Simulation summary

Crystal & Symmetry & Case & Method & Remark & Result \\
\hline
Ag₂YBiTe₄ & P2/m & same cell size and shape as Na₂YBiTe₄ & r2SCAN & - & lowest optical-branch frequency at the BZ center (negative for an imaginary mode) -31.95 cm^-1 \\
YV₂Ge₂ & I4/mmm & - & SevenNet-0 (machine-learned potential) & without LO-TO splitting & maximum zone-center phonon frequency (no LO-TO splitting) 275 cm^-1 \\
Nb₄CN & I-4m2 & - & PBEsol & - & incompressibility 214 GPa \\
Y₂PdSn₃ & Cm & - & PBEsol & - & DOS near EF (about ±0.2 eV) 0.572 states/eV per atom; Voigt–Reuss–Hill shear modulus 29.67 GPa; Young's modulus E in the Hill approximation 79.29 GPa; Drude plasma energy ħω_p averaged over directions 2.916 eV; ρ × λ (directional average) 22.11 10⁻¹⁶ Ω m²; polycrystalline Poisson's ratio ν (Hill average) 0.336 \\
Sr₂ZnAsBi & Cmc2₁ & - & r2SCAN & - & conduction-band effective mass 0.54 m_0 \\
Sc₄TiVNi₆ & C2/m & same cell size and shape as Sc₄TiVPd₆ & PBEsol+DMFT & - & theoretical energy gap 0.00 eV \\
TiVC₂ & P6₃/mmc & - & r2SCAN & - & volume 9.5 A^3/atom \\
Hg₃ZnS₄ & R3m & - & HISS & - & volume 23.9 A^3/atom \\
PTO & Imma & - & HSE06 & - & theoretical energy gap 3.00 eV \\
SrCa₂SSe₂ & Immm & (001) biaxial strain, ε = -2.4% & r²SCAN+D3(BJ) & - & mean electronic dielectric constant ε∞ 4.886; zero-frequency electronic refractive index (directional average) 2.210 \\
Pb₄CdSTe₄ & R-3m & - & PBEsol & - & cell length a 4.420 Å; length of lattice vector c 53.91 Å; ρ 8.105 g/cm^3; average nearest-neighbor distance ⟨dNN⟩ 3.080 Å \\
K₂AuBr₃Cl & Amm2 & - & r²SCAN+SOC & - & volume 33.0 A^3/atom \\